First-principles data

* K on Hf's site in amorphous Hf41Si11N48, mean over sites: RPBE on r²SCAN geometries (remark: not checked against measurements; a learned potential made the glass; some hops differ from the host atom's; only 2 sites gave a value; sites were chosen for an easy hop of the host's atom) activation energy of the vacancy hop relative to Hf's own (barrier difference less binding) -1.52 eV